r²SCAN run on gadolinium tungsten oxide Gd2W4O15 (space group #14) finished: high-frequency edge of the phonon DOS = 1011 cm⁻¹, highest LO phonon frequency at Γ = 1011 cm⁻¹, first moment of the normalized phonon density of states = 375 cm⁻¹, Debye temperature θD from the average phonon frequency = 719 K, maximum phonon gap width Δω_max = 344 cm⁻¹, E_ZPE = 69.7 meV per atom